DFT results

## gas-phase TS connecting the reactants HfI₄ and HOSiH₂OSiH₂OH with the products Hf(OSiH₂OSiH₂OH)I₃ and HI, singlet path; second reactant: a molecular model of a pair of neighbouring silanols; surface modeled: silica
ωB97X-D3(BJ) results
remark: another of the model's groups binds in the highest saddle, which may lie too low
Hf-I distance (breaking bond): 3.04 Å
Hf-I Mayer bond order (breaking bond): 0.51
H-O distance (breaking bond): 1.49 Å
H-O Mayer bond order (breaking bond): 0.16
Hf-O distance (forming bond): 2.05 Å
Hf-O Mayer bond order (forming bond): 0.76

## InPdSr (No. 62), r²SCAN geometry, b < a < c setting
r2SCAN results
mean Fermi velocity: 5.80 ×10⁵ m/s

## substitutional H_O in a TiN(111)/o-Hf₀.₅Zr₀.₅O₂/TiN(111) stack, 0.9 angstrom from the electrode's outer atomic plane at interface no. 1, bonding partners 3 Ti and 1 Zr, 6.3×10¹³ per square centimetre
r2SCAN results
remark: one site in one model
number of Bader electrons that the electrode gains from the defect: 0.39
length of the H atom's shortest bond, to Ti: 2.01 Å
Bader charge of the H atom: -0.78 e

## reaction 4/3 RuOF4(g) + 2/3 Si2H6(g) → Ru(s) + 1/3 RuO4(g) + 4/3 SiF4(g) + 2 H2(g)
rev-vdW-DF2 results
remark: this method missed its lab check, putting depositions too far uphill
electronic reaction energy: -11.10 eV
reaction free energy with each gas at 1 bar (200 °C): -11.84 eV
reaction free energy with each gas at 1 bar (300 °C): -11.97 eV
reaction free energy with each gas at 1 bar (400 °C): -12.12 eV

## wurtzite cadmium selenide (No. 186), W interstitial defect (Wᵢ)
r2SCAN+rVV10 results
Bader charge of the W atom (defect charge +3): 1.25 e
Bader charge of the W atom (defect charge +2): 1.10 e

## nitrogen substituting for oxygen in amorphous gallium zinc oxide with Ga:Zn = 2:1, charge -1, as a nitride ion, with N bonded to Ga at 1.86 Å, Ga at 1.90 Å, Zn at 2.03 Å, Zn at 2.05 Å
r2SCAN results
remark: a learned potential made the glass
highest harmonic wavenumber of the defect's atoms, with the host held: 736 cm-1
Bader charge of that N: -1.58 e

## Sn₃Ba (No. 194), r2SCAN-optimized geometry
LAK results
product ρλ of resistivity and mean free path (constant mean free path, along a): 48.8 ×10⁻¹⁶ Ω m²
product ρλ of resistivity and mean free path (constant mean free path, along c): 8.39 ×10⁻¹⁶ Ω m²
product ρλ of resistivity and mean free path (constant mean free path, from the conductivity's mean over directions): 18.7 ×10⁻¹⁶ Ω m²

## rocksalt-structured Al₀.₇₅Sc₀.₂₅N with 2.08% of its cation sites taken by Zn and 2.08% by Si, σ = 0, single SQS configuration, Al₃₄Sc₁₂SiZnN₄₈
r2SCAN+rVV10 results
effective coordination number of Si: 6.0
mean bond length of Si: 1.962 Å
effective coordination number of N: 5.8
mean bond length of N: 2.073 Å

## Mo(110)-(2×1) with 0.5 ML of O in threefold hollow sites, Si atom (bonded to 3 H and N; Si-N 1.73 Å; one of 2 alike) of intact adsorbed trisilylamine, at a coverage of 0.89/nm²
PBEsol ΔSCF on r2SCAN+rVV10 geometries results
remark: its lab check passed, but had no case like this; at best metastable, as a reacted form is lower
core-level Si 2p3/2 binding energy (from the Fermi level, calibrated to one measured line): 100.93 eV

## amorphous Ga-Zn oxide (Ga:Zn = 5:1), O atom (bonded to 3 Ga; 3.71 Å from the defect) at interstitial H (charge -1; as a hydroxyl; nearest metals Ga at 2.3 Å, Zn at 2.4 Å, Ga at 2.5 Å, Ga at 2.6 Å and Ga at 2.7 Å)
r2SCAN results
remark: not checked against measurements; a learned potential made the glass; metals trap two of the electrons, and in HSE06 such forms are almost never as stable as charge +1; includes a lasting rearrangement of the glass; without the cell's charged background, about 0.2 eV higher per unit of positive charge; with the core hole its sign may differ
initial-state O 1s binding-energy shift (relative to its element's mean in the defect-free film): -0.39 eV
initial-state O 1s binding-energy shift (relative to the same atom without the defect): 0.03 eV

## amorphous TiO₂ surface bearing 4.1 OH groups per nm², reaction Ru(EtCp)2 → Ru(EtCp)* + EtCp* (Ru(EtCp)2 = bis(ethylcyclopentadienyl)ruthenium), A = 1.46 nm², P = 10 Pa
transition-state theory on optB88-vdW//r2SCAN+rVV10 results
remark: r2SCAN+rVV10 missed its lab check on sticking probabilities; a higher saddle may lie on the way; one patch of a glass that a learned potential made; the saddle covers only part of the step; the saddle may be that of another motion; with estimated vibrations
log10 of the rate constant of the reaction from the adsorbed state in s⁻¹ (250 °C): -17.0

## bare (100)-oriented silicon surface with asymmetric dimers in a primitive (2×2) pattern, Cl atom (bonded to Si of the surface) of reacted BCl3 (split into BCl2 (on Si) and Cl (on Si)), at a coverage of 0.85/nm²
r2SCAN on r2SCAN+rVV10 geometries results
remark: other products may be lower
Bader charge of Cl (ground state): -0.76 e
Bader charge of Cl (with the core hole, counting its charge): -0.03 e
adsorbate's gain of Bader electrons with the core hole (which overstates the charge transfer): 0.21

## the gas-phase dissociation SO2Cl⁺ → SO2 + Cl⁺
ωB97M-V//ωB97X-D3(BJ) results
remark: not checked against measurements
dissociation energy at 0 K: 3.50 eV

## gas-phase dissociation nPrOH → nPr + OH, parent molecule: 1-propanol
PBE0-D3(BJ)//ωB97X-D3(BJ) results
remark: not checked against measurements
bond dissociation energy at 0 K: 3.85 eV

## α-gallium(III) oxide (No. 167), Zr-on-Ga substitution (Zr_Ga), direction-averaged, q = +1, n_def = 1e20 cm⁻³, carrier-phonon scattering not included
HSE06 (partly with r2SCAN force constants) + T-matrix and Boltzmann transport results
remark: the same calculation in r2SCAN missed its lab check on dopants that give free carriers; the defect's scattering is probably a little low
lattice thermal conductivity at 200 K: 22.4 W/(m K)
lattice thermal conductivity at 400 K: 10.1 W/(m K)
lattice thermal conductivity at 600 K: 6.71 W/(m K)

## reaction Co(CO)3(NO)(g) + 2 SiH3CH3(g) → CoSi2(s) + 3 CO(g) + 2 H2(g) + NO(g) + 2 CH4(g)
r2SCAN+rVV10//rev-vdW-DF2 results
remark: this method missed its lab check, putting depositions too far uphill
electronic reaction energy: 1.47 eV
reaction free energy with each gas at 1 bar (200 °C): -1.55 eV
reaction free energy with each gas at 1 bar (300 °C): -2.14 eV
reaction free energy with each gas at 1 bar (400 °C): -2.73 eV

## HfO₂(1̄11) (monoclinic, hydroxylated, 2.3 terminal OH nm⁻² + 2.3 bridging OH nm⁻²), Ru atom (in C5H5Ru; bonded to 5 C, and to 3 O and Hf of the surface) of the adsorbed product of the step O-H* + RuCp2 → O-Ru(C5H5)* + CpH, at a coverage of 0.76/nm²
HSE06 ΔSCF on r2SCAN+rVV10 geometries results
remark: not checked against measurements; the product may have lower forms; less sure for a transition metal in a compound
core-level Ru 3d5/2 binding-energy shift (relative to Ru bonded to 10 C in gaseous RuCp2): 0.27 eV

## trimethylgallium (TMG) on pristine AlN(101̄0), non-dissociative adsorption, θ = 1.08 nm⁻²
r2SCAN+rVV10 results
remark: partly dissociated, with a bond stretched by over 18%; at best metastable, as a reacted form is lower in r2SCAN+rVV10
shortest bond from adsorbate C to surface Al: 2.06 Å
shortest bond from adsorbate Ga to surface N: 1.98 Å
largest change in Ga-C bond length on adsorption: 0.418 Å

## the aqueous equilibrium [WO2(OH)2(H2O)2] + C2H5NO2 ⇌ [WO2(C2H4NO2)(OH)(H2O)] + 2 H2O, ligand, in any protonation state: acetohydroxamate
PBE0-D3(BJ)/SMD//B3LYP-D4 with no outer waters results
remark: not checked against measurements, and ωB97M-V/SMD's mean absolute error on binding constants is 8.1 log units
log10 of the equilibrium constant at 25 °C: 8.0

## clean RuAl(110), N atom (bonded to 2 H and C, and to Ru of the surface) of intact adsorbed MeNH2, at a coverage of 1.00/nm²
PBEsol ΔSCF on r2SCAN+rVV10 geometries results
remark: not checked against measurements
core-level N 1s binding-energy shift (relative to N bonded to 2 H and C in gaseous MeNH2, after adding the adsorbate-free surface's work function): -0.24 eV

## amorphous SiO₂ surface bearing 4.1 OH groups per nm², tricarbonyl(trimethylenemethane)ruthenium adsorbed on a full inhibitor layer of HCOOH (bound by HCOOH + OH* → CHO2* + H2O; 4.1 per nm²), A = 1.45 nm², P = 10 Pa
transition-state theory on HSE06-D3(BJ)//r2SCAN+rVV10 results
remark: not checked against measurements; one patch of a glass that a learned potential made; the slab has a lower form; with estimated vibrations
log10 of the equilibrium fractional coverage by the intact molecule, ignoring reactions (250 °C): -8.8

## a-InGaZnO₄, Ga atom (bonded to 4 O; 3.42 Å from the defect) at an O vacancy holding one H (charge +1; as H on metal; the missing O was bonded to 1 Ga and 2 Zn; nearest metals Zn at 1.9 Å, Zn at 2.1 Å, Ga at 2.1 Å, Zn at 2.8 Å and In at 3.3 Å)
HSE06 on r2SCAN geometries results
remark: such values missed their lab check; a learned potential made the glass; includes a lasting rearrangement of the glass
quadrupole coupling C_Q of ⁷¹Ga: -30.2 MHz

## Cl substituting for Si at the coincidence interface of Si-terminated CoSi2(111) with two sheets of graphene, solute coverage of one atom per 1.10 nm², surface unit cells matched 3:7, relative rotation 10.9°, 0.1% and 0.1% strain on graphene
RPBE+D4 results
remark: not checked against measurements; an idealized interface, with no sites tried inside the graphene
segregation energy from a substitutional site in bulk CoSi2 (negative if bound) (most stable site): -3.64 eV

## gaseous TaCl5(NCMe), name: (acetonitrile)pentachlorotantalum
ωB97M-V//ωB97X-D3(BJ) results
remark: not checked against measurements; far from the other functionals
vertical ionization energy: 10.33 eV

## CH₃O* → CH₃* + O* step on the Si-terminated PtSi(011) slab (axes b < a < c)
rev-vdW-DF2 results
remark: not checked against measurements; the surface itself rearranges
reaction energy (each species adsorbed separately): -0.51 eV

## B/Ta co-substituted rutile TiO₂ (1 B and 1 Ta per 8 f.u., each replacing one Ti), stress-free P1 phase, most stable arrangement tested, ideal rutile frame with a ≤ b, single-domain state at fixed strain and 0 K
r2SCAN+rVV10 with PBEsol's Born charges and ε∞ results
remark: this method missed its lab check; the cell is polar, so this may be a frozen ferroelectric's response; undoped rutile TiO2 comes out much too soft
mean static permittivity: 95.3
static permittivity along a: 99.9
static permittivity along b: 118
static permittivity along c: 67.8

## 2×1 reconstruction of the clean Ge(001) surface, neutral Al atom on Ge's site, 1.28 nm² supercell
HSE06-D3(BJ)//r2SCAN+rVV10 results
remark: r2SCAN+rVV10 missed its lab check; may include the trapping of the dopant's carrier
segregation energy from the ninth atomic layer to the top atomic layer (negative if favourable): -0.44 eV
segregation energy from the ninth atomic layer to the second atomic layer (negative if favourable): -0.07 eV
segregation energy from the ninth atomic layer to the third atomic layer (between the dimer rows) (negative if favourable): -0.20 eV
segregation energy from the ninth atomic layer to the third atomic layer (under a dimer row) (negative if favourable): -0.08 eV
segregation energy from the ninth atomic layer to the fourth atomic layer (between the dimer rows) (negative if favourable): -0.10 eV
segregation energy from the ninth atomic layer to the fourth atomic layer (under a dimer row) (negative if favourable): 0.02 eV

## clean Au(111), ordered monolayer of the thiol C7H8S (R-SH → RS* + ½ H2, R = benzyl), packing density 4.58 molecules/nm², 2 per supercell
rev-vdW-DF2 results
remark: without the metal adatoms that real thiolates bind; without the herringbone reconstruction
mean number of bonds to the surface: 2 per molecule
mean bond length from the molecule's S to the surface's Au: 2.49 Å

## α-aluminum oxide (No. 167), N-on-O substitution (N_O), relaxed off-site N, interstitial–vacancy-like configuration, defect charge +5
HSE06 results
distance from N to O (the 2 nearest O among the neighbors of N and of its starting site): 1.26 Å
stretching force constant between N and O (the 2 nearest O among the neighbors of N and of its starting site): 44.3 eV/Å²
distance from N to Al (the 2 nearest Al among the neighbors of N and of its starting site): 2.87 Å
stretching force constant between N and Al (the 2 nearest Al among the neighbors of N and of its starting site): 0.6 eV/Å²
distance from N to Al (the 3rd to 4th nearest Al among the neighbors of N and of its starting site): 3.06 Å
stretching force constant between N and Al (the 3rd to 4th nearest Al among the neighbors of N and of its starting site): 0.7 eV/Å²

## isolated system of one neutral germanium atom and one neutral selenium atom, lowest electronic state found, head-on collision, vs. center-of-mass energy
scalar-relativistic LDA results
remark: not checked against measurements
distance of closest approach (at 1 eV): 1.602 Å
distance of closest approach (at 3 eV): 1.557 Å
distance of closest approach (at 10 eV): 1.446 Å
distance of closest approach (at 30 eV): 1.271 Å
distance of closest approach (at 100 eV): 1.024 Å
distance of closest approach (at 300 eV): 0.806 Å

## clean Pt(111), full inhibitor layer of aniline (bound by aniline → aniline*), 1.8 molecules per nm² in a 1.67 nm² surface cell
transition-state theory on r2SCAN+rVV10 results
remark: this method missed its lab check on layers' densities and losses
log10 of the rate constant of molecular desorption in s⁻¹ (150 °C): -2.7
log10 of the rate constant of molecular desorption in s⁻¹ (250 °C): 1.6
log10 of the rate constant of molecular desorption in s⁻¹ (350 °C): 4.5
log10 of the rate constant of molecular desorption in s⁻¹ (450 °C): 6.6

## removal of one iodine atom from an isolated CHI molecule to leave CH
r2SCAN-D4//ωB97X-D3(BJ) results
remark: not checked against measurements; a ground state's spin is unsure
bond dissociation energy at 0 K: 2.84 eV